r²SCAN ΔSCF on r²SCAN+rVV10 geometries predicts that a surface Al atom (bonded to 4 O; 1.8 Å below the surface's top heavy atom; one of 9 alike) of bare a-Al$_{2}$O$_{3}$ surface (remark: one small patch, and a learned potential made the glass) has an Al 2p3/2 core-level shift with respect to the substrate line of 0.04 eV, an Al 2p3/2 CLS in the initial-state approximation, relative to the substrate peak of -0.27 eV and a relaxation contribution to the Al 2p3/2 chemical shift with respect to the substrate peak of 0.31 eV.